Simulation summary

monoclinic Ag2SiS3 in P21/c by DFT-PBEsol -> E_form -0.38 eV/atom
tetragonal Mg2GeSe4 in I-42m by WC (remark: doubtful: it includes the strain energy of another functional's geometry) -> E_form -0.77 eV/atom
orthorhombic AlPtCa in Pnma by DFT-PBEsol -> E_form -0.94 eV/atom
rhombohedral ordered Ag3In0.5Al0.5 in R-3 by SOGGA (remark: doubtful: it includes the strain energy of another functional's geometry) -> E_form -0.01 eV/atom
In2S2Se in R-3m, sheet, 1 layer by r2SCAN+D4 -> E_form -0.70 eV/atom
monoclinic ordered Sn0.5Si0.3Ge0.2 in Cm by AM05 (remark: doubtful: it includes the strain energy of another functional's geometry) -> E_form 0.11 eV/atom
orthorhombic Cd2MgSSe2 in Immm by PET-OMat-S (machine-learned potential) -> E_form -0.73 eV/atom
monoclinic Al2GaInNP3 in Cm by DFT-PBEsol -> E_form -0.30 eV/atom
BeCdHgS3 in P3m1 by DFT (LDA) (remark: doubtful: it includes the strain energy of another functional's geometry) -> E_form -0.56 eV/atom
Ba2CuZn in R3m by DFT-r2SCAN -> E_form -0.12 eV/atom
orthorhombic ordered BeIn2Si0.5Ge0.5N4 in Amm2 by DFT-PBEsol -> E_form -0.36 eV/atom
La3TiBi5 in P63/mcm by vdW-DF2 (remark: doubtful: it includes the strain energy of another functional's geometry) -> E_form -0.64 eV/atom
NiPtAg4Cu10 in Pm by DFT-HSE06 (remark: doubtful: it includes the strain energy of another functional's geometry) -> E_form 0.08 eV/atom
rhombohedral Hf2Cr2C3 in R3m by SevenNet-l3i5 (machine-learned potential) (remark: doubtful: it relaxed to a cell whose proportions differ from the given one's by over 8%) -> E_form -0.44 eV/atom
Nb5Mo4Ru in P4/mmm by DFT-HSE06 (remark: doubtful: it includes the strain energy of another functional's geometry) -> E_form -0.22 eV/atom
Heusler SnPd2Sc by optB88-vdW (remark: doubtful: it includes the strain energy of another functional's geometry) -> E_form -0.79 eV/atom